In experiments on Th2N2Te (I4/mmm), the density is 9.44 g/cm³ ((Na0.25Bi0.75)2O2Cl type, X-ray density). rev-vdW-DF2 gives tetragonal Th2N2Te [I4/mmm, tetragonal] a mass density of 9.44 g/cm^3 and an energy relative to competing phases of -323 meV per atom.
r2SCAN+rVV10 predicts that monoclinic Y5Al [C2/m, monoclinic] has a mass density of 4.35 g/cm^3, an energy relative to competing phases of 51 meV per atom, a cohesive energy E_c of 4.36 eV/atom and a DOS at the Fermi level of 0.96 per eV per atom.
r2SCAN meta-GGA predicts that hexagonal KPd5 [P6/mmm, hexagonal] has a mass density of 8.51 g/cm^3, an energy relative to competing phases of 75 meV per atom, a cohesive energy E_c of 3.50 eV/atom and a DOS at the Fermi level of 0.88 per eV per atom.
r2SCAN+rVV10 gives trigonal Li2TeCl6 [P-31m, trigonal] a mass density of 2.84 g/cm^3, an energy relative to competing phases of 9 meV per atom and a cohesive energy E_c of 2.89 eV/atom.
r2SCAN+U gives Li4Al3Cr3Sb2O16 [Cm] a mass density of 4.66 g/cm^3 and an energy relative to competing phases of -1 meV per atom.
r2SCAN meta-GGA predicts that Y4Ga2O [P21/m] has a mass density of 4.97 g/cm^3, an energy relative to competing phases of 60 meV per atom, a cohesive energy E_c of 4.90 eV/atom and a DOS at the Fermi level of 0.33 per eV per atom.
r2SCAN meta-GGA gives monoclinic Nb2Te4O13 [Pc, monoclinic] a mass density of 5.28 g/cm^3, an energy relative to competing phases of 14 meV per atom and a cohesive energy E_c of 4.83 eV/atom.
r2SCAN meta-GGA gives BeSiSb2 [I-42d] a mass density of 4.74 g/cm^3, an energy relative to competing phases of 34 meV per atom and a cohesive energy E_c of 3.36 eV/atom.
r2SCAN+rVV10 predicts that cubic In4BiAs3 [P-43m, cubic] has a mass density of 6.10 g/cm^3, an energy relative to competing phases of 37 meV per atom, a cohesive energy E_c of 3.03 eV/atom and a DOS at the Fermi level of 0.00 per eV per atom.
r2SCAN meta-GGA gives cubic Tb3Al [Pm-3m, cubic] a mass density of 7.77 g/cm^3 and a DOS at the Fermi level of 0.96 per eV per atom.
r2SCAN meta-GGA predicts that rhombohedral RbLaS2 [R-3m, rhombohedral] has a mass density of 3.88 g/cm^3, an energy relative to competing phases of -156 meV per atom and a cohesive energy E_c of 4.83 eV/atom.
In the lab, Ag2ZnGeS4 (tetragonal) shows a density of 4.6799 g/cm³ (calculated from X-ray lattice parameters). r2SCAN+rVV10 predicts that kesterite Ag2ZnGeS4 [I-4] has a mass density of 4.73 g/cm^3, an energy relative to competing phases of -10 meV per atom and a cohesive energy E_c of 3.52 eV/atom.
DFT (PBEsol) predicts that hexagonal La2In [P63/mmc, hexagonal] has a mass density of 7.02 g/cm^3, an energy relative to competing phases of 24 meV per atom and a DOS at the Fermi level of 1.50 per eV per atom.
r2SCAN meta-GGA gives tetragonal La2Pd4GaGe3 [P-4m2, tetragonal] a mass density of 8.46 g/cm^3, an energy relative to competing phases of -6 meV per atom, a cohesive energy E_c of 4.77 eV/atom and a DOS at the Fermi level of 0.56 per eV per atom.
Experiment gives ThN (Fm-3m) a density of 11.9 g/cm³ and a cohesive energy of 1426 kJ/mol (heats of formation). r2SCAN meta-GGA gives NaCl-type thorium nitride a mass density of 11.83 g/cm^3, a cohesive energy E_c of 7.08 eV/atom and a DOS at the Fermi level of 0.509 per eV per atom.
r2SCAN+U predicts that orthorhombic MnVSbO6 [Pbcn, orthorhombic] has a mass density of 5.41 g/cm^3 and an energy relative to competing phases of -12 meV per atom.